{"formula": "trigonal selenium", "sg": "P3121", "xc": "PBE+D3(BJ)", "remark": "doubtful: it relaxed to a cell whose proportions differ from the given one's by over 8%", "bulk elastic modulus [GPa]": 28, "measured": "bulk modulus = 9.1 GPa (hexagonal, 298 K)"}
{"formula": "In2Ga3AlN6", "sg": "P3m1", "xc": "DFT (PBEsol)", "remark": "doubtful: it includes the strain energy of another functional's geometry", "ΔEf [eV atom⁻¹]": -0.5}